Calculated properties

| Crystal | System | Theory | Remark | Initial-state Zn 1s core-level binding energy shift relative to the Zn average in the defect-free film [eV] | Zn 1s BE shift (initial state only, same atom, defective minus pristine) [eV] |
|---|---|---|---|---|---|
| amorphous InGaZnO4 | Zn atom (bonded to 4 O; 3.58 Å from the defect) at an O vacancy holding one H (charge -1; as H on metal; the missing O was bonded to 1 Ga and 2 Zn; nearest metals Zn at 1.9 Å, Ga at 2.0 Å, Zn at 2.1 Å, Ga at 2.6 Å and Zn at 2.9 Å) | r²SCAN | not checked against measurements; a learned potential made the glass; metals trap two of the electrons, and in HSE06 such forms are almost never as stable as charge +1; includes a lasting rearrangement of the glass; without the cell's charged background, about 0.2 eV higher per unit of positive charge; with the core hole its sign may differ | 0.35 | 0.09 |
| amorphous indium zinc oxide with an atomic In:Zn ratio of 1:3 | Zn atom (bonded to 4 O; 1.99 Å from the defect) at an O vacancy (charge +2; the missing O was bonded to 1 In and 4 Zn; nearest metals Zn at 2.0 Å, Zn at 2.0 Å, In at 2.3 Å, Zn at 2.8 Å and Zn at 2.9 Å) | r²SCAN | not checked against measurements; a learned potential made the glass; without the cell's charged background, about 0.2 eV higher per unit of positive charge; with the core hole its sign may differ | 0.31 | 0.00 |